Calculations on the gas-phase abstraction Ti(CH3CH(CH3)O)4 + H → Ti(CH3CH(CH2)O)(CH3CH(CH3)O)3 + H2 with PBE0-D3(BJ)//ωB97X-D3(BJ) (remark: the same calculation in ωB97M-V missed its lab check on transition metals' reaction enthalpies) yield a 298 K reaction enthalpy of 0.3 kJ/mol.

With PBE0-D3(BJ)//ωB97X-D3(BJ), we obtain for the reaction of Ru(OH)2Cl2 with H2O to form Ru(OH)3Cl and HCl in the gas phase (remark: the same calculation in ωB97M-V missed its lab check on transition metals' reaction enthalpies) a 298 K reaction enthalpy of 19.6 kJ/mol.

Calculations on the gas-phase reaction CH2CHNCCH2 → CH2CNH + C2H2 with ωB97M-V//PBE0-D3(BJ) (remark: not checked against measurements) yield a ΔH_298K of reaction of 141.0 kJ/mol.

Calculations on the gas-phase abstraction Cu(P(CH3)3)Cp + CH3 → Cu(P(CH2)(CH3)2)Cp + CH4 with ωB97M-V//ωB97X-D3(BJ) (remark: this method missed its lab check on transition metals' reaction enthalpies) yield a 298 K reaction enthalpy of -17.1 kJ/mol, a Gibbs free energy of the products relative to the reactants at 100 °C and 1 bar of -19.3 kJ/mol, a Gibbs free energy of the products relative to the reactants at 200 °C and 1 bar of -19.8 kJ/mol, a Gibbs free energy of the products relative to the reactants at 300 °C and 1 bar of -20.2 kJ/mol and a Gibbs free energy of the products relative to the reactants at 400 °C and 1 bar of -20.5 kJ/mol.

With CCSD(T)//ωB97X-D3(BJ), we obtain for the gas-phase formation of PtH3F3 and BH2F from PtH2F4 and BH3 via ligand exchange (remark: not checked against measurements; a species has a lower, rearranged form; strong spin-orbit coupling is left out) a 298 K reaction enthalpy of 106.8 kJ/mol.

With r2SCAN-D4//ωB97X-D3(BJ), we obtain for the reaction of WCl4F with HF to form WCl3F2 and HCl in the gas phase (remark: the same calculation in ωB97M-V missed its lab check on transition metals' reaction enthalpies; strong spin-orbit coupling is left out) a 298 K reaction enthalpy of -19.2 kJ/mol.

Calculations on the reaction of Ni(tmeda)Cl2 with O in the gas phase to form Ni(CH3N(CH3)CH2CHN(CH3)CH3)Cl2 + OH (tmeda: tetramethylethylenediamine) with r2SCAN-D4//ωB97X-D3(BJ) (remark: the same calculation in ωB97M-V missed its lab check on transition metals' reaction enthalpies; spin-contaminated) yield a 298 K reaction enthalpy of -107.2 kJ/mol.

Calculations on the reaction of Sn(CH3)4 with N2H4 to form Sn(NH2NH)(CH3)3 and CH4 in the gas phase with PBE0-D3(BJ)//ωB97X-D3(BJ) yield a 298 K reaction enthalpy of -19.8 kJ/mol.

Calculations on the gas-phase reaction Rh(Me-amd)(CO) + SiH2Cl2 → RhH(Me-amd)(SiHCl2)(CO) (Me-amd: N,N'-dimethylacetamidinate) with ωB97M-V//ωB97X-D3(BJ) (remark: this method missed its lab check on transition metals' reaction enthalpies) yield a 298 K reaction enthalpy of -182.5 kJ/mol, a Gibbs free energy of the products relative to the reactants at 100 °C and 1 bar of -110.9 kJ/mol, a Gibbs free energy of the products relative to the reactants at 200 °C and 1 bar of -91.2 kJ/mol, a Gibbs free energy of the products relative to the reactants at 300 °C and 1 bar of -71.6 kJ/mol and a Gibbs free energy of the products relative to the reactants at 400 °C and 1 bar of -52.1 kJ/mol.

Calculations on the gas-phase ligand exchange MnCp2 + Al(CH3)3 → Mn(CH3)Cp + Al(CH3)2Cp with r2SCAN-D4//ωB97X-D3(BJ) (remark: not checked against measurements; a ground state's spin is unsure) yield a 298 K reaction enthalpy of 49.0 kJ/mol.

With ωB97M-V//ωB97X-D3(BJ), we obtain for the gas-phase protolysis SiCl4 + CH3CH2OH → SiCl3OCH2CH3 + HCl a 298 K reaction enthalpy of -32.6 kJ/mol, a Gibbs free energy of the products relative to the reactants at 100 °C and 1 bar of -29.7 kJ/mol, a Gibbs free energy of the products relative to the reactants at 200 °C and 1 bar of -28.1 kJ/mol, a Gibbs free energy of the products relative to the reactants at 300 °C and 1 bar of -26.5 kJ/mol and a Gibbs free energy of the products relative to the reactants at 400 °C and 1 bar of -24.9 kJ/mol.

With PW6B95-D3(BJ)//ωB97X-D3(BJ), we obtain for the gas-phase oxidative addition of CH3CH2I to IrH(CO)3 to form IrH(C2H5)I(CO)3 (remark: the same calculation in ωB97M-V missed its lab check on transition metals' reaction enthalpies) a 298 K reaction enthalpy of -99.9 kJ/mol.